{"compound": "Na2FeSnS4", "space_group": "I-4, tetragonal", "method": "r2SCAN+rVV10", "magnetic moment per atom [μB per atom]": 0.50}